Simulation summary

an unsupported 8-cation-layer (001) slab cleaved from ferroelectric o-ZrO2 (Pca21) (polarization along c, 1 OH⁻ adsorbed on the positive surface and 1 H⁺ on the negative surface per 27 Å² cell) was studied in r2SCAN+rVV10 (remark: not checked against measurements), where its interlayer relaxation between cation layers 1 and 2 relative to the bulk (numbered from the positive polar surface) equals -3.8 %, its interlayer relaxation between cation layers 2 and 3 relative to the bulk (numbered from the positive polar surface) equals -0.5 %, its interlayer relaxation between cation layers 3 and 4 relative to the bulk (numbered from the positive polar surface) equals -0.4 %, its interlayer relaxation between cation layers 4 and 5 relative to the bulk (numbered from the positive polar surface) equals -0.1 %, its interlayer relaxation between cation layers 5 and 6 relative to the bulk (numbered from the positive polar surface) equals -0.1 % and its interlayer relaxation between cation layers 6 and 7 relative to the bulk (numbered from the positive polar surface) equals 0.6 %. an unsupported 8-cation-layer (110) slab cleaved from ferroelectric o-HfO2 (Pca21) (polar c axis, 1×2 supercell, clean surfaces) was studied in r2SCAN+rVV10 (remark: this method missed its lab check), where its percent change in the distance between cation planes 1 and 2 with respect to the bulk (counting inward from each surface and averaging the two) equals -17.4 %, its percent change in the distance between cation planes 2 and 3 with respect to the bulk (counting inward from each surface and averaging the two) equals 7.9 %, its percent change in the distance between cation planes 3 and 4 with respect to the bulk (counting inward from each surface and averaging the two) equals -5.6 % and its percent change in the distance between cation planes 4 and 5 with respect to the bulk (counting inward from each surface and averaging the two) equals 3.3 %. an m-Hf0.5Zr0.5O2 (001) slab in vacuum (P21/c, 6 cation layers) (2×1 slab model, Hf and Zr on alternating atomic planes, nothing adsorbed) was studied in r2SCAN+rVV10 (remark: this method missed its lab check), where its percent change in the distance between cation planes 1 and 2 with respect to the bulk (counting from the side with the higher vacuum level) equals -1.4 %, its percent change in the distance between cation planes 2 and 3 with respect to the bulk (counting from the side with the higher vacuum level) equals 1.5 %, its percent change in the distance between cation planes 3 and 4 with respect to the bulk (counting from the side with the higher vacuum level) equals 1.4 %, its percent change in the distance between cation planes 4 and 5 with respect to the bulk (counting from the side with the higher vacuum level) equals 1.5 % and its percent change in the distance between cation planes 5 and 6 with respect to the bulk (counting from the side with the higher vacuum level) equals 1.8 %.